DFT results

Calculations on Ni8Mg (I4/mmm) with DFT-r2SCAN yield an aggregate shear-wave velocity VS of 3.314 km/s and a θD from elastic constants of 493.7 K.
With DFT-r2SCAN, we obtain for the Cd-Al compound Cd2Al (Immm, orthorhombic) an aggregate shear-wave velocity VS of 1.239 km/s and a θD from elastic constants of 153.5 K.
Calculations on the V-Al-Sn compound V6AlSn (P-3, trigonal) with PET-MAD-S 1.6 (machine-learned potential) yield an aggregate shear-wave velocity VS of 2.470 km/s and a θD from elastic constants of 341.0 K.
With DFT-r2SCAN, we obtain for NiCa2O3F (P4/nmm, tetragonal) an aggregate shear-wave velocity VS of 3.624 km/s and a θD from elastic constants of 530.0 K.
Calculations on ordered In0.8Ga0.2P (I-4, tetragonal) with DFT (LDA) yield an aggregate shear-wave velocity VS of 2.806 km/s and a θD from elastic constants of 324.0 K.
With DFT-r2SCAN, we obtain for CrPt4AuP (P4/mmm) (on the lattice of CrPt4CoP) an aggregate shear-wave velocity VS of 2.042 km/s and a θD from elastic constants of 280.8 K.
Calculations on AgCuPO3 (Pc, monoclinic) with DFT-r2SCAN yield an aggregate shear-wave velocity VS of 1.930 km/s and a θD from elastic constants of 260.2 K.
With MACE-MPA-0 (machine-learned potential), we obtain for ScInGe2O7 (C2/m, monoclinic) (C2 order with 67% unlike pairs) an aggregate shear-wave velocity VS of 3.248 km/s and a θD from elastic constants of 459.0 K.